Bi₃InSe₆ [No. 11]; PBEsol; shortest distance between two atoms: 2.527 Å
BaN6 [P21/m]; HSE06; shortest distance between two atoms: 1.157 Å
YInSe₃ [No. 11]; r²SCAN; shortest distance between two atoms: 2.532 Å
K₂N₂F [No. 12]; r²SCAN; shortest distance between two atoms: 1.166 Å
Sc₆Se₂S₃ [No. 12]; r²SCAN; shortest distance between two atoms: 2.540 Å
Rh₂Ga₅ [No. 15]; PBEsol; shortest distance between two atoms: 2.453 Å
Ge₂Si₅C [No. 8]; r²SCAN; shortest distance between two atoms: 1.946 Å
Mg₂TaN₃ [No. 15]; HSE06; shortest distance between two atoms: 1.913 Å